Task: estimate the r²SCAN+rVV10 result for Sc3SiTe2 [C2/m].
Answer: K0 72 GPa

Task: estimate the DFT-HSE06 result for orthorhombic Mg3MoN4 [Pmn21].
Answer: electron Fermi-surface complexity factor calculated with the HSE06 hybrid functional 1.9, HSE06 conduction-band effective mass in the light-mass direction 2.33 m₀, HSE06 conduction-band effective mass in the heavy-mass direction 11.08 m₀, smallest HSE06 direct gap between the first and second conduction bands near the band edge 0.01 eV, assured electron complexity factor (HSE06) 1.1 and assured m*_DOS,e (HSE06) 2.97 m₀

Q: What does r²SCAN+D4, from the Fermi surface give for tetragonal LiZrGe [P4/nmm]?
A: The mean plasma energy ħω_p is 3.95 eV.

Task: estimate the DFT-r2SCAN result for orthorhombic Mg2VN3 [Cmc21].
Answer: me* 1.46 m₀

Q: What does DFT-r2SCAN give for Sc3Ga5O12 [Ia-3d]?
A: The density is 5.26 g cm⁻³, the ΔE vs. competing phases is 51 meV per atom and the cohesive energy of the solid is 5.72 eV atom⁻¹.

Q: What does r²SCAN+U give for monoclinic chromium vanadate [C2/m]?
A: The shear modulus μ is 74 GPa and the Young's modulus is 193 GPa.

Q: What does DFT-r2SCAN give for wurtzite cadmium oxide?
A: The E_f is -1.18 eV atom⁻¹.
Measurements on CdO (fcc, Fm-3m) find a formation enthalpy of -258.2 kJ/mol (298 K).

Task: estimate the DFT-r2SCAN result for a (112)-oriented surface of monoclinic La2PtSi2 [C2/m].
Answer: γ_surf 1.01 J/m²

Q: What does r²SCAN+U+rVV10 give for orthorhombic Sr3Ni2O5 [Immm]?
A: The K0 is 127 GPa.

Task: estimate the r²SCANh result for monoclinic Sr2Ti6O11N2 [Cm].
Answer: calculated bandgap 2.97 eV

Task: estimate the Eliashberg theory (on r²SCAN's linear response, with PBEsol's spin-orbit correction) result for tetragonal NaTl3 [I4/mmm].
Answer: γ (r2SCAN, with SOC correction if any) 11.55 mJ/(mol K²), anisotropic Eliashberg Tc (r2SCAN, with any spin-orbit correction) 4.9 K, r2SCAN e-ph coupling parameter λ (incl. SOC correction, if any) 1.52, isotropic Eliashberg Tc (r2SCAN, SOC-corrected where applicable) 4.9 K, relative width of the superconducting gap distribution on the Fermi surface in r2SCAN, with any spin-orbit coupling correction 11 % and clean-limit London penetration depth (r2SCAN, with any spin-orbit correction) 53 nm

Q: What does r²SCAN+rVV10 give for the (110) surface of SrLaMgTaO6 [Pc]?
A: The γ_surf is 1.67 J/m².